First-principles data

crystal  space group  system  theory  remark  result
(100)-oriented RbNaS surface  P4/nmm  thickness t = 4.7 Å  r2SCAN  -  computed min. direct gap 1.873 eV
(101̄1)-oriented MoPd₂ surface  R3̄m  thickness t = 11.9 Å  OFR2  -  electronic DOS in a window of about ±0.2 eV centered on the Fermi energy 1.141 states/eV per atom
YCu₄Zn₂  I4/mmm  -  PBEsol  -  lowest zone-center optical phonon frequency (negative if imaginary) 102.1 1/cm
Ge₈SSe₇  Cm  Ge_{Se}⁰ (site 3 of 5), 32-atom supercell, elemental reference states  r2SCAN+rVV10  -  ΔE_f 2.25 eV
(010)-oriented Mg₂Au₃Cu surface  Cmmm  thickness t = 13.4 Å  MS-B86bl  -  electron work function 4.24 eV
Mn₂Fe₄CoNi₅  Pmm2  -  HSE03  -  electronic DOS in a window of about ±0.4 eV centered on the Fermi energy 0.426 states/eV per atom; spin polarization near E_F -47.78 %; largest atomic spin magnetic moment 3.741 μ_B
TiCoAl  Cmcm  -  EAM (force field)  doubtful: it relaxed to a cell whose proportions differ from the given one's by over 8%  lowest zone-center optical phonon frequency (negative if imaginary) 130.8 1/cm
(110)-oriented PdAl₂ surface  Fm3̄m  thickness t = 18.7 Å  LDA  -  computed band-gap energy 0.00 eV